Crystal & Symmetry & System & Theory & Remark & Result \\
\hline
alpha-aluminium oxide & - & Ge(Al)–Zr(Al) pair, charge -1, spin 1/2, about C3 symmetry, nucleus: Zr with 6 O at 2.01 to 2.18 Å, part of the defect, 2.68 Å from the atom with the most spin & r2SCAN on HSE06 geometries & the isotropic part is numerically unsure by about 3 MHz; the isotropic part lacks core polarization; in a test radical the isotropic part was over 25% off the all-electron value & ⁹¹Zr isotropic hyperfine coupling constant -32.1 MHz \\
Si(111) surface with each outermost Si atom capped by one F atom & - & surface Si atom (bonded to 3 Si, and to Cl of the adsorbate; 1.6 Å below the adsorbate-free surface's top heavy atom) beside reacted ZrCl4 (split into Cl3FZr (with F from the slab, on F) and Cl (on Si)), surface concentration Γ = 0.87 nm⁻² & HSE06 ΔSCF on r2SCAN+rVV10 geometries & its lab check passed, but had no case like this; an idealized termination; other products may be lower & Si 2p3/2 BE (vs. E_vac of the adsorbate-free surface, one-point calibration to experiment) 106.94 eV; EB(Si 2p3/2) − EB(substrate Si 2p3/2) 0.76 eV \\
zirconium disilicide & Cmcm & vacancy-mediated calcium diffusion, Si-site substitution with a V_Si partner, c < a < b setting & PBEsol on r2SCAN geometries & the same calculation in r2SCAN missed its lab check & Ea for diffusion at constant cv 0.71 eV \\
inward diffusion of O at the Al-terminated θ-CuAl2(001) surface & - & the most weakly bound atom of an adsorbed layer of 5.5 O atoms/nm² (4 per cell), with the others left on the surface, from its most stable site up to 2.15 Å deep to that 2.15 to 5 Å deep & rev-vdW-DF2 & not checked against measurements; not the effective barrier, as the route passes a lower minimum that would trap the atom & energy of the saddle point relative to the starting site, without zero-point energy 1.42 eV \\
HfO2/SiO2 on strained Si0.75Ge0.25(001) with the in-plane lattice constant of Si & - & O atom (bonded to 2 Si at 1.61 to 1.62 Å with an angle of 152°; 3.0 Å from the defect's centre; 2.4 Å into the amorphous SiO2 from the Si0.75Ge0.25/SiO2 interface at the channel's upper face) at a Si dangling bond (backed by one Ge, one O and one Si) with added S (charge -1; 0.2 Å into the Si0.75Ge0.25 from the Si0.75Ge0.25/SiO2 interface at the channel's upper face) in a stack & r2SCAN ΔSCF on HSE06 geometries & atoms' shifts narrowly missed their lab check; one small model of the interface; the alloy is an ordered stand-in & O 1s XPS chemical shift from the mean line inside the amorphous SiO2 on the top face of the channel in the defect-free stack -0.55 eV \\
Ir(cyclo[CCHCHCHCH])(cod) adsorbed on Ir(100) & - & cod: 1,5-cyclooctadiene & r2SCAN+rVV10//rev-vdW-DF2 & the same calculation in rev-vdW-DF2 missed its lab check; an adsorbate's ring lies on the surface, and has nearly left its metal & energy of formation from Ir(s), CH4(g) and H2(g) 10.62 eV \\
HO2⁻-mediated Ge–H bond oxidation of the SiGe model cluster Ge(SiH3)2(OH)–H in aqueous solution & - & +3 explicit H2O, 1 M etchant, 1-step oxidation & B3LYP-D4/C-PCM & this method missed its lab check; ωB97M-V's barriers for Ge and SiGe are far above those from measured etch rates & ΔG(lower → upper point) at T = 25 °C using the barrier-determining pair from ωB97M-V 99.6 kJ/mol \\
wurtzite gallium mononitride & P63mc & Sn(Ga)–Va(Ga) pair, charge 0, spin 1, about Cs symmetry, nucleus: Ga with 4 N at 1.92 to 1.96 Å, 1.92 Å from the atom with the most spin, mean of 2 alike & PBEsol on HSE06 geometries & - & CQ(⁶⁹Ga) 11.0 MHz; ∫(ρ↑ − ρ↓) dV over the atom's Voronoi cell -0.002 electrons \\
FePd & P4/mmm & cleavage on the (001) plane, L10 structure & GGA-PBEsol & this method missed its lab check; leaves out plastic flow and lattice trapping & ideally brittle (Griffith) mode I toughness, minimised over crack front orientation 1.09 MPa m^0.5; maximum Griffith mode-I fracture toughness over crack-front directions 1.12 MPa m^0.5 \\
reaction CHC* → CH* + C* on Al-terminated D023-ZrAl3(110) & - & - & RPBE//rev-vdW-DF2 & not checked against measurements & energy change of the surface reaction, each species adsorbed on its own 0.10 eV \\
SiH4 adsorbate on a tetragonal MoSi2(112) slab with Si termination and a pre-existing F adlayer of 9.7 atoms nm⁻² & - & A = 1.24 nm² & RPBE//rev-vdW-DF2 & the same calculation in rev-vdW-DF2 missed its lab check on clean surfaces; the surface itself rearranges; may include a further rebuilding of the surface & adsorption energy ΔE_ads (exothermic negative) 0.13 eV; change in adsorption energy relative to the clean surface (positive = weaker binding) 0.03 eV \\
α-cristobalite SiO2(101) with 4.9 single silanols per nm² & - & band of the O-H stretch of weakly hydrogen-bonded OH bonded to Si (the lower in wavenumber of 2 such; one mode per cell) at the reacting site after the step Hf-O-H* + AlMe3 → Hf-O-AlMe2* + CH4 (earlier: HfCl4 binds at O-H and loses Cl as HCl, then H2O replaces the grafted group's Cl with OH, releasing HCl (three times)), 1.6 nm² cell & GGA-PBEsol & such values missed their lab check in r2SCAN+rVV10; the product may have lower forms & band position (harmonic approximation) 3501 cm-1 \\
a-InGaO (In:Ga = 1:5) & - & Ga atom (bonded to 4 O; 3.19 Å from the defect) at interstitial H (charge +1; as a hydroxyl; nearest metals Ga at 2.5 Å, Ga at 2.6 Å, In at 2.7 Å, Ga at 3.2 Å and Ga at 3.4 Å) & r²SCAN & not checked against measurements; a learned potential made the glass; includes a lasting rearrangement of the glass; without the cell's charged background, about 0.2 eV higher per unit of positive charge; with the core hole its sign may differ & initial-state contribution to the Ga 1s binding energy shift from the average over Ga atoms in the defect-free film -0.45 eV; Ga 1s BE shift (initial state only, same atom, defective minus pristine) 0.06 eV \\
a-InGaO (In:Ga = 3:1) & - & Ga atom (bonded to 6 O at 1.92 to 2.05 Å), sample 6, generated by quenching, no defect introduced & LAK on r2SCAN geometries & such values missed their lab check; a learned potential made the glass & ⁷¹Ga quadrupole coupling constant (C_Q) 12.4 MHz \\
the gas-phase protolysis Rh(CH2CHCH2)(CO)2 + CH3C(O)OH → Rh(CH3C(O)O)(CO)2 + CH3CHCH2 & - & - & ωB97X-D3(BJ) & - & length of the newly formed Rh–O bond in the first product 2.09 angstrom; BO_Mayer(Rh–O) of the new bond in product 1 0.86; Rh Hirshfeld charge (first product) 0.27 e; d(H–C) of the new bond in the second product 1.10 angstrom; Mayer bond order of the new H-C bond in the second product 0.96 \\
ordered Mg0.75Cd0.25Te & P-43m & Mn(Mg), chemically ordered alloy, elemental reservoirs (Δμi = 0 for all species) & HSE & a hybrid suits this metal reservoir poorly; not checked against measurements & defect formation energy at mid-gap 0.08 eV; most stable charge state with the Fermi level at midgap 0.00 e; energy of formation for net charge 0 with the electron chemical potential at the VBM 0.08 eV \\
a-GaZnO (Ga:Zn = 2:1) & - & Ga atom (bonded to 4 O; 2.34 Å from the defect) at interstitial H (charge +1; as a hydroxyl; nearest metals Ga at 2.3 Å, Zn at 2.6 Å, Zn at 2.6 Å, Ga at 3.1 Å and Zn at 3.1 Å) & r²SCAN & such values missed their lab check; a learned potential made the glass & ⁷¹Ga quadrupole coupling constant (C_Q) -16.1 MHz; electric-field-gradient (EFG) asymmetry η 0.07 \\
NH2- and NH-covered beta-phase Si3N4(10-10) (4.5 and 4.5 per nm², respectively) & - & C atom (in C5H7O2, which has no bond to the surface; bonded to 3 H and C; one of 2 alike) of reacted acetylacetone (enol) (split into C5H7O2 (with no bond to the surface) and H (on N)), surface concentration Γ = 0.76 nm⁻² & r2SCAN ΔSCF on r2SCAN+rVV10 geometries & not checked against measurements; other products may be lower & carbon 1s core-level shift relative to C bonded to 3 H and C in acetylacetone vapour, averaged over 2 such atoms -1.81 eV; initial-state part of the C 1s shift (relative to C bonded to 3 H and C in gaseous Hacac, a mean over 2 such atoms) -0.72 eV; final-state (screening) part of the C 1s shift (relative to C bonded to 3 H and C in gaseous Hacac, a mean over 2 such atoms) -1.09 eV \\
cobalt metal & Fm-3m & Mn-N pair (Mn on Co's site and interstitial N), 3.07 Å pair in a 108-site cell, 3 host atoms common to both first shells, N–Co coordination number 6 & PBEsol on rescaled r2SCAN geometries & not checked against measurements & binding energy (positive for attraction) 0.033 eV \\
H/Ge(110) at a coverage of one H on every top-layer Ge atom & - & etch step (*Ge)Ge(OH)3 + H2O(g) + NH3(g) → *GeH + Ge(OH)4(g) + NH3(g) (H2O breaking the last Ge-Ge back bond, with NH3 as the proton's relay; once the site has reacted with 2 H2O), in-plane cell area of 1.36 nm² & transition-state theory on rev-vdW-DF2//r2SCAN+rVV10 & r2SCAN+rVV10 missed its lab check on barriers & log10(k/s⁻¹) for barrier crossing from the adsorbed state at 25 °C -2.4; log10(k/s⁻¹) for barrier crossing from the adsorbed state at 250 °C 3.8; log10(k/s⁻¹) for barrier crossing from the adsorbed state at 600 °C 7.2 \\
ordered Hf0.5Zr0.5O2 & Pc & La(Zr)–H(i) pair, polar orthorhombic phase, Hf and Zr in alternate (001) planes, charge -2, C1 symmetry, local vibrational mode: the 2nd highest of 3 & PBEsol at r2SCAN's lattice & - & harmonic frequency calculated in the 96-atom host supercell with one k-point 1167 cm-1 \\
Cl2 on fluorinated monoclinic ZrO2(-111) with 18.0 F/nm² & - & molecularly adsorbed at 0.75 per nm² & r2SCAN+rVV10 & the surface is metastable, as it has a lower form & net charge of the adsorbed species by Bader partitioning 0.03 e; VL shift upon adsorption -0.18 eV \\
gaseous AlC4H13N2 in the saturated vapor over solid Al2(C2H7N2)2(Me)4 (C2H7N2 has SMILES CN(C)[NH-]) & - & molecular solid, space group P-1, 1 formula unit in the primitive cell, assumed isostructural with the gallium analog & r2SCAN-D4//rev-vdW-DF2 & the same calculation in rev-vdW-DF2 missed its lab check on differences between like compounds; melting and decomposition are ignored; this method overstates metal-organics' vapor pressures, on average over tenfold; a very soft mode may overstate the entropy and pressure & mole fraction at the temperature giving a vapor pressure of 1 Torr 4.7e-11 \\
aqueous cleavage of the Si-N bond of Si(NH2)(OH)2-NH2 (a cluster model of silicon nitride) by the HO2⁻ anion with its O-O bond intact & - & extra explicit H2O: 3, etchant: 1 M, path: second alternative to the lowest found, mechanism: associative & ωB97M-V/SMD//B3LYP-D4 & this method missed its lab check; ωB97M-V's Si-N barriers are far below those from measured etch rates & effective activation Gibbs energy at 25 °C (maximum rise above the lowest preceding minimum, reactants included) 50.1 kJ/mol \\
hydrogen transfer from adsorbed CH3CH2CH2CH2 to the Si-terminated TiSi(210) surface (b < c < a setting) to form adsorbed CH3CH2CH2CH & - & - & r2SCAN+rVV10//rev-vdW-DF2 & not checked against measurements & energy change of the surface reaction, each species adsorbed on its own -0.24 eV \\
C at the Σ17 (530)[001] symmetric tilt grain boundary in bcc W & - & most stable site, one solute atom per 0.88 nm² & r²SCAN & - & smallest C-W spacing around the C solute 2.15 angstrom; q_Bader of the C solute -1.55 e; Voronoi volume of the C solute 10.8 Å³ \\
interstitial H in amorphous In-Al-Zn oxide (In:Al:Zn = 3:1:2) & - & 154-atom sample no. 6, Fermi level at the conduction band minimum, against ½H2 & HSE06 (relaxed in HSE06) & a learned potential made the glass; not checked against measurements & defect formation energy at the lowest-energy site, q = +1 -0.94 eV; ΔEf(q = -1) at the lowest-energy site, with q = -1 limited to the hydride 0.67 eV \\
glassy Zr2Al2O7 & - & reaction Zr-O + H2 → Zr-H + H-O of one molecule with one Zr-O bond, mean value for 3 representative bonds & r2SCAN+rVV10 & this method missed its lab check on reaction energies; a learned potential made the glass; the search is unsure in glasses with a metal; at some sites the attacked bond doesn't fully break & energy of the product minus that of the free molecule plus the empty glass 1.81 eV \\
amorphous InGaZnO4 with 6.9 OH per nm² & - & band of the antisymmetric C-H stretch of CH3 bonded to C (6 modes per cell) at the reacting site after the step O-H* + Si(OEt)4 → O-Si(OEt)3* + EtOH, 1.2 nm² cell & GGA-PBEsol & one small patch, and a learned potential made the glass; the product may have lower forms & average length of the bonds undergoing the stretching vibration 1.104 angstrom \\
RhCl(CO)2(a) → Rh(CO)2(a) + Cl(a) on the Rh(111) surface with a preadsorbed aluminum density of 11.9 atoms/nm² & - & A = 1.01 nm² & harmonic transition-state theory on RPBE//rev-vdW-DF2 & the search may have missed a lower arrangement of the layer; may be too fast, as any rise to the separated fragments isn't counted & log10 of the fraction of gas-phase collisions with the surface that lead to reaction at 300 °C 0.0 \\
molybdenum monophosphide & P-6m2 & free-standing 3.02 nm thick (0001) film, 19 atomic layers, Mo-terminated on both sides, ordered N adlayer of 5.5 atoms/nm² on the top surface & r²SCAN & not checked against measurements & [E(slab + n N) − E(slab) − (n/2) E(N2)]/n without ZPE -2.00 eV \\
interstitial H near the interface of SiO2 on Si(111) & - & 0.1 Å into the amorphous SiO2 from interface 1, bonded to 2 Si at charge +1, bonded to 1 Si at charge -1, Fermi level at the VBM of Si, against H2 molecules & HISS & one site in one model; not checked against measurements & formation energy (q = +1) 0.17 eV; formation energy (q = 0) 1.04 eV; formation energy (q = -1) 2.06 eV \\